Calculated properties

| Compound | Symmetry | Case | Theory | γ_surf [J m⁻²] |
|---|---|---|---|---|
| ordered MgTe0.8S0.2 | I-4m2 | (100) face | r2SCAN+rVV10 | 0.49 |